| crystal | symmetry | functional | ∂P_a/∂T at constant strain at 300 K [MPa/K] | compressive thermal stress along b per unit temperature rise in a fixed cell at 300 K [MPa/K] | ∂P_c/∂T at constant strain at 300 K [MPa/K] |
|---|---|---|---|---|---|
| hexagonal Pd₂Ge | - | DFT-r2SCAN | 7.6 | 7.6 | 6.6 |
| MgNi₃B₂ | P6₄22 | DFT-r2SCAN | 5.5 | 5.5 | 5.8 |
| BaAgBi | P6₃/mmc | r2SCAN+rVV10 | 2.1 | 2.1 | 1.3 |
| W2N | P63/mmc | DFT-r2SCAN | 5.7 | 5.7 | 4.0 |
| gamma′-Cu₃Al | - | DFT-r2SCAN | 6.4 | 6.5 | 6.2 |
| GaAlO₃ | R32 | DFT-r2SCAN | 4.5 | 4.5 | 4.5 |
| AgCu₂PS₄ | Pmn2₁ | DFT-r2SCAN | 3.2 | 2.6 | 2.8 |
| HfCuSiAs | P4/nmm | DFT-r2SCAN | 4.5 | 4.5 | 4.0 |
| beta-SeO₂ | Pmc2₁ | r2SCAN+rVV10 | 2.8 | 2.0 | 2.1 |
| YWB₄ | Pbam | DFT-r2SCAN | 3.5 | 3.6 | 3.1 |
| ZrCuSi | Pnma | DFT-r2SCAN | 4.3 | 4.1 | 4.4 |
| T′-phase La₂CuO₄ | - | DFT-r2SCAN | 4.7 | 4.7 | 4.4 |
| YSn₂ | Cmcm | DFT-r2SCAN | 3.0 | 2.2 | 2.9 |
| scheelite-type LuVO4 | I41/a | DFT-r2SCAN | 3.1 | 3.1 | 3.4 |
| Hf2Ge | I4/mcm | DFT-r2SCAN | 2.9 | 2.9 | 3.8 |
| LaFe₂P₂ | I4/mmm | DFT-r2SCAN | 3.7 | 3.7 | 2.5 |